{"compound": "HfPtSe2Te2", "space_group": "P3m1", "system": "Bi substituting for Te (next to 3 Pt), 1 in 8", "method": "rVV10", "average DOS within approximately ±0.4 eV of the Fermi level [states/eV per atom]": 0.364}